First-principles data

C5 Si3 Sn2 (space group R3m, rhombohedral) by optB88-vdW -> ΔHf 0.71 eV atom⁻¹
HgBe3S4 (space group Pm), at 4.5 GPa by PW91 -> calculated smallest valence-to-conduction band gap at the same k-point 1.902 eV
Al2 La1 O6 Sc1 (space group R32, rhombohedral) by PBE -> average volume per atom 10.5 Å³ per atom
B1 Co1 N2 (space group P6̄m2, hexagonal) by rev-vdW-DF2 (remark: doubtful: the k-mesh, or the interpolation on it, may be too coarse) -> average DOS within approximately ±0.2 eV of the Fermi level 0.394 states/eV per atom, average Fermi velocity 5.494 10⁵ m/s
C14 HfFe₂ (space group P6₃/mmc, hexagonal) by CHGNet 0.3.0 (machine-learned potential) -> average volume per atom 14.2 Å³ per atom
Co3 Pd1 (space group Imm2, orthorhombic), ferromagnetic (100) planes stacked antiferromagnetically by LAK -> average DOS within approximately ±0.4 eV of the Fermi level 0.771 states/eV per atom, maximum site-projected spin moment 2.192 μ_B
PZT 50/50 (space group P4mm, tetragonal), +1.2% equibiaxial strain in (001) by HSE06 -> calculated smallest valence-to-conduction band gap at the same k-point 3.286 eV
Al1 In3 N3 P1 (space group Pm, monoclinic) by PBEsol -> lattice parameter a 5.754 Å, unit-cell parameter b 3.536 Å, lattice constant c 6.349 Å, calculated density 5.713 g/cc, mean nearest-neighbour distance 2.097 Å, conventional-cell β 90.63 °